Simulation summary

crystal & symmetry & system & functional & remark & result \\
\hline
aqueous [Ru(NH3)4(H2O)2]³⁺ & - & octahedral, doublet & ωB97M-V/SMD//B3LYP-D4 with no outer waters & - & E(HOMO) -10.234 eV; E_LUMO (possibly a diffuse state) -1.481 eV; Gibbs energy of solvation in a continuum solvent -1845.9 kJ mol⁻¹; magnitude of the dipole moment with the center of mass as origin 2.22 D \\
gas-phase reaction MoO2I2 → MoO2I + I & - & - & ωB97M(2)//PBE0-D3(BJ) & - & ΔH_diss(298 K) of the bond 288.6 kJ mol⁻¹ \\
Ruddlesden-Popper Sr2TiO4 & - & (001) film at 0% biaxial strain, space group I4/mmm, the ideal Ruddlesden-Popper cell's axes a ≤ b, single domain at 0 K and fixed strain & PBEsol & the same calculation in r2SCAN+rVV10 missed its lab check & mean static dielectric constant ε_0 65.0; static out-of-plane permittivity 19.9; static relative permittivity along the a axis 87.5; static dielectric constant along b 87.5; c-axis static κ 19.9 \\
SrTiO₃ in the perovskite structure with 1 H_i and 1 Ti-site Sc per 4 f.u. & - & lowest-energy config. found, stress = 0, SG P1, pseudocubic a ≤ b ≤ c & PBEsol & not checked against measurements & lattice parameter a 3.849 Å; lattice constant b 3.929 Å; c 4.057 Å; V/Z 61.33 Å³; ⟨B–X–B⟩ angle (B = octahedral cation, X = bridging anion) 166.2 deg; largest cell-angle deviation Δθ_max from 90° 0.2 deg \\
the gas-phase dissociation In(CF3)3 → In(CF3)2 + CF3 & - & - & PBE0-D3(BJ)//ωB97X-D3(BJ) & not checked against measurements & bond strength (BDE, 0 K) 2.27 eV \\
α-quartz SiO2 & P3221 & Cu on Si's site, net spin 4 μB at charge +1 and 3 μB at charge 0 & HSE06 & the same atoms are lower as another defect; such energies were too low in their lab check & E_em for electron capture at q = +1 (vertical, if radiative) 5.88 eV; E_abs for hole photoemission to the valence band from q = +1 (vertical) 1.94 eV \\
wurtzite Al0.67Sc0.33N with Zn on 2.08% of the cation sites and Ti on 2.08% of the cation sites & - & stress-free, one quasi-random Al30Sc16TiZnN48 cell, single domain & r2SCAN & not checked against measurements & stiffness tensor element c11 307 GPa; stiffness tensor element c12 148 GPa; stiffness tensor element c13 131 GPa; stiffness tensor element c33 204 GPa; stiffness tensor element c44 100 GPa \\
BeTe & F-43m & shifted antiphase boundary on (110), after sliding sideways from the ideal structure, repeated every 30 Å & r2SCAN & not checked against measurements & computed band gap reduction 0.108 eV; VBM shift relative to the perfect crystal 0.069 eV; conduction-band-edge shift with respect to the defect-free crystal, ΔE_CBM -0.039 eV \\
La₂PI₂ & P3̄m1, no. 164 & geometry optimized at the r²SCAN level & r2SCAN + SOC + Boltzmann transport with a constant mean free path & the same calculation in r2SCAN missed its lab check; without dispersion, so weakly bound layers or chains may lie too far apart; so anisotropic that a polycrystal's value can lie far from the mean; numerically unsure, as it hardly conducts in one direction & n_H(295 K) from the magnitude of the mean Hall coefficient 0.890 ×10²² cm⁻³ \\
the reaction 4 [Al(N(CH3)2)3]2(g) + TaI5(g) → Al3Ta(s) + 5 Al(N(CH3)2)2I(g) + 7 HN(CH3)2(g) + 7 CH3NCH2(g) & - & - & r2SCAN+rVV10//rev-vdW-DF2 & this method missed its lab check, putting depositions too far uphill & electronic contribution to the reaction energy 17.70 eV; reaction free energy ΔG(T = 200 °C, p_i = 1 bar for each gas) 4.86 eV; reaction free energy ΔG(T = 300 °C, p_i = 1 bar for each gas) 2.38 eV; reaction free energy ΔG(T = 400 °C, p_i = 1 bar for each gas) -0.08 eV \\
amorphous In-Ga-Zn oxide (In:Ga:Zn = 5:1:6) & - & In atom (bonded to 6 O; 2.77 Å from the defect) at interstitial H (charge -1; as a hydroxyl; nearest metals Zn at 2.3 Å, In at 2.6 Å, In at 2.8 Å, Zn at 2.9 Å and In at 2.9 Å) & r2SCAN & such values missed their lab check, which had only other elements; a learned potential made the glass; it may ionize in a larger cell; metals trap two of the electrons, and in HSE06 such forms are almost never as stable as charge +1 & nuclear quadrupole interaction constant C_Q(¹¹⁵In) 240 MHz; EFG asymmetry parameter η 0.80 \\
gas-phase dissociation Ge(OEt)4⁻ → Ge(OEt)3⁻ + OEt & - & - & ωB97M-V//ωB97X-D3(BJ) & not checked against measurements; a structure keeps a stray imaginary mode; the ion is at best metastable & ΔE_diss(0 K) 1.16 eV \\
reaction Ti(SH)₃(g) + e⁻ → Ti(SH)₂(g) + SH⁺(g) + 2e⁻ & - & - & ωB97M-V//ωB97X-D3(BJ) & not checked against measurements & 0 K thermochemical threshold energy 13.66 eV \\
Pt₇Cu & Fm3̄m, no. 225 & geometry optimized at the r²SCAN level & HSE06 & - & average carrier speed at the Fermi level 6.71 ×10⁵ m/s \\
interstitial O near the interface of SiO2 on Si(001) under 1.5% biaxial compression & - & 6.0 Å deep in the amorphous SiO₂ measured from interface #1, number of Si bonds 2 for charge 0 e and 2 for charge -2 e & HSE06 & one site in one model; the defect moves or rebonds away from this site; its depth differs with its charge & total spin magnetic moment (q = -2) 0.00 μB; shortest interatomic distance from the O atom to a bonded neighbour, Si, charge state -2 1.596 Å; IAO-based partial atomic charge on O at total charge -2 -0.93 e \\
Al substituting for Co at the coincidence interface of Si-terminated CoSi2(111) with β-Si3N4(0001) & - & one impurity atom per 0.49 nm², near-coincidence match of 4:1 surface cells, in-plane rotation 0°, misfit accommodated by straining Si₃N₄ -1.2% and -1.2% & r2SCAN & not checked against measurements; an idealized interface, with no sites tried inside the Si3N4; the fracture surfaces are metastable & E_FS^seg, bulk CoSi₂ substitutional site to CoSi₂ fracture surface (negative if bound) -1.61 eV \\
short-circuited IrO₂(100)/Hf₀.₅Zr₀.₅O₂(001)/IrO₂(100) capacitor with a polar Pca2_1 film and O-terminated electrodes & - & 8 cation planes thick, ordered alloy, rutile IrO2 strained to fit the film, abrupt single-domain model, polarization counted from cubic fluorite, polarized from bottom to top, with one O moved from the film's outermost layer into the electrode at the top interface, one per 79 Å², neutral cell, planes counted from the interface that the polarization points away from & r2SCAN+rVV10 & not checked against measurements; an electrode reconstructed; the film became distorted at an interface & average cation Bader charge in cation layer 1 2.65 e; average cation Bader charge in cation layer 2 2.67 e; average cation Bader charge in cation layer 3 2.67 e; average cation Bader charge in cation layer 4 2.67 e; average cation Bader charge in cation layer 5 2.67 e; average cation Bader charge in cation layer 6 2.67 e \\
the gas-phase dissociative ionization e⁻ + C5Me5 → C10H14 (SMILES C=C1C(C)=C(C)C(C)=C1C) + H⁺ + 2 e⁻ & - & parent molecule: pentamethylcyclopentadienyl radical & r2SCAN-D4//ωB97X-D3(BJ) & not checked against measurements & 0 K thermochemical threshold energy 15.92 eV \\
bare α-Al2O3(0001) & - & surface Al atom (bonded to 3 O, and to N of the adsorbate; 0.4 Å above the adsorbate-free surface's top heavy atom) beside intact adsorbed SiMe3(NMe2), coverage 0.73 per nm² & r2SCAN on r2SCAN+rVV10 geometries & - & ground-state QTAIM charge of Al 2.46 e; net Bader charge of the core-ionized aluminum atom, core-hole charge included 2.92 e \\
Mo(cyclo[C(CHCH3)CHCHCHCHCH])(PhEt) adsorbed on Mo(110) & - & PhEt: ethylbenzene & RPBE//rev-vdW-DF2 & the same calculation in rev-vdW-DF2 missed its lab check & E_form (ref. Mo(s), CH₄(g), H₂(g)) 17.42 eV \\
NH₂ adsorbed on hydroxylated β-Ga₂O₃(010) with 5.8 terminal OH and 5.8 bridging OH per nm² & - & not dissociated, surface concentration 0.73E14 cm-2 & HSE06-D3//r2SCAN+rVV10 & not checked against measurements & E_slab+ads − E_slab − E_ads,free -0.78 eV \\
gas-phase negative ion formation via e⁻ + MoClBr₄ → MoClBr₃ + Br⁻ & - & - & ωB97M-V//ωB97X-D3(BJ) & not checked against measurements & 0 K thermochemical threshold energy -2.26 eV \\
atomic H adsorbed on hydroxylated monoclinic HfO2(-111), with 2.3 terminal OH and 2.3 bridging OH per nm² & - & coverage of 0.76 × 10¹⁴ cm⁻² & r2SCAN+rVV10 & a bond of the surface opens & E_def(surface) 1.38 eV; interaction energy of the strained adsorbate and surface in the distortion/interaction analysis -2.18 eV; ΔE_c,nl on adsorption (nonlocal dispersion term) -0.06 eV; ΔZPE_ads 0.31 eV; maximum harmonic frequency of the adsorbate 3670 cm^-1 \\
gas-phase reaction Ir(Me-amd)(chd) + H2 → IrH(chd) + HMe-amd & - & Me-amd: N,N'-dimethylacetamidinato, chd: 1,3-cyclohexadiene & ωB97M-V//PBE0-D3(BJ) & not checked against measurements; the saddle lies below the separated products; oxidative addition wasn't searched & one-step enthalpic barrier at 298 K, measured from the isolated reactants 56.3 kJ mol⁻¹; Gibbs free energy of activation at 298 K and 1 bar (one step, relative to separated reactants) 94 kJ mol⁻¹; Gibbs free energy of activation at 500 K and 1 bar (one step, relative to separated reactants) 120 kJ mol⁻¹; Gibbs free energy of activation at 700 K and 1 bar (one step, relative to separated reactants) 146 kJ mol⁻¹ \\